Computed values

According to r2SCAN meta-GGA, cleavage through a sheet of In on Al sites in the (111) plane of Al (Fm-3m) (3.63 In per nm² or 1 per 4 primitive cells of the plane, neutral cell, cut between atomic planes 2.30 Å apart) (remark: not checked against measurements) has a W_sep(with In) − W_sep(pure) per In atom for rigid cleavage of -0.64 eV, a theoretical cohesive strength for rigid-block separation of 10.5 GPa and a relative change in peak traction with respect to the pure crystal of -23.0 %.
At the ωB97M-V/SMD//B3LYP-D4 level, the aqueous cleavage of the Si-O bond of Si(OH)3-OH by water (helped by H3PO4) (3 additional explicit waters, etchant concentration 1 mol/L, associative mechanism, alternative to the lowest-energy path located) (remark: this method missed its lab check) shows a maximum Gibbs energy rise from the reactants or any minimum to a later transition state at 25 °C of 78.7 kJ/mol.